DFT results

An In atom (bonded to 6 O; 3.95 Å from the defect) at an O vacancy holding one H (charge -1; as H on metal; the missing O was bonded to 1 In, 2 Ga and 1 Zn; nearest metals Ga at 2.0 Å, Zn at 2.0 Å, Ga at 2.2 Å, In at 2.4 Å and Zn at 3.3 Å) in am-InGaZnO4 was studied in LAK on r2SCAN geometries (remark: such values missed their lab check, which had only other elements; a learned potential made the glass; it may ionize in a larger cell; metals trap two of the electrons, and in HSE06 such forms are almost never as stable as charge +1), where its C_Q(¹¹⁵In) equals -170 MHz.